* CaLa₂MgAl₂ (space group Cmmm): PBE formation energy -0.23 eV/atom
* AcCuNb₂O₇ (space group P2/m): r²SCAN density 6.02 g/cm³, energy above competing phases 50 meV/atom, cohesive energy 6.44 eV/atom
* ThNF (space group R-3m): r²SCAN density 9.34 g/cm³, energy above competing phases -122 meV/atom, cohesive energy 6.98 eV/atom
* romanechite-type Na₂Mn₅O₁₀: r²SCAN+U density 4.17 g/cm³
* AgAuS (space group C2/m): r²SCAN+rVV10 density 8.37 g/cm³, cohesive energy 3.42 eV/atom; vs measured: AgAuS (petrovskaite): density 9.44 g/cm³ (X-ray density)
* RbNbI₃ (space group P6₃/mmc): r²SCAN+rVV10 largest atomic moment 1.82 μB, magnetisation 0.00 T, lead of parallel spins over the best other order -183 meV per magnetic atom
* Rb₂P₃ (space group Fmmm): PBE density 2.65 g/cm³, energy above competing phases -42 meV/atom, cohesive energy 2.86 eV/atom
* MnCrTe₂I (space group Pnma): r²SCAN net magnetic moment 1.60 μB/atom
* V₃Mo₂GaC₄ (space group P6̄m2), non-spin-polarized: r²SCAN volume 10.7 Å³/atom
* Ra₂LaTaO₆ (space group C2/m): HSE06 theoretical least direct gap 5.06 eV, density 8.66 g/cm³
* PbBi2CuO5 (space group P-4): r²SCAN+rVV10 formation energy -0.93 eV/atom
* Mn₃IrH (space group P6₃/mmc): r²SCAN volume 11.5 Å³/atom
* KCoFe₃O₇ (space group P3): r²SCAN+U formation energy -1.54 eV/atom
* CsLu3As2Se2 (space group R-3m): r²SCAN electronic permittivity by r2SCAN 8.60
* Pd₇Ga (space group P6̄m2): PBE bulk modulus 163 GPa
* Cs₂GeI₄Br₂ (space group Imm2): r²SCAN net magnetic moment 0.00 μB/atom